DFT results

C at the coincidence interface of Mo(110) with two sheets of graphene, most stable interstitial site, one solute atom per 1.12 nm², matched at 16:22 surface cells, rotated by 6.2°, graphene strained by -0.1% and -2.6% / r²SCAN+rVV10 (remark: not checked against measurements; an idealized interface, with no sites tried inside the graphene) / solute binding energy relative to an interstitial site in bulk Mo, negative if bound -1.84 eV